Simulation summary

HSEsol run on primitive mixed CuAu copper zinc germanium selenide finished: formation energy from the elements = -0.48 eV/atom
r2SCAN+rVV10 run on cubic Rb3Bi (Fm-3m) finished: atomic volume = 44.0 Å³ per atom
r²SCAN run on MnPt5P (P4/mmm) finished: formation energy from the elements = -0.54 eV/atom
PBE run on antimony(III) oxyfluoride (P21/c) finished: formation energy from the elements = -1.77 eV/atom
r²SCAN run on RbLi(NO3)2 (C2) finished: formation energy from the elements = -1.02 eV/atom
PBE run on Ti4Ga (I4/m) finished: net spin moment = 0.00 μB per atom
r²SCAN run on CaB2C6 (P6/mmm) finished: net spin moment = 0.00 μB per atom
PBE run on tungsten digermanide (I4/mmm), compare: elements finished: V_atom (PBE) = 15.44 Å³ per atom, GGA-PBE formation energy E_form = 0.075 eV/atom